Computed values

PbTiO4 [P21/c] | r2SCAN | computed energy gap 1.48 eV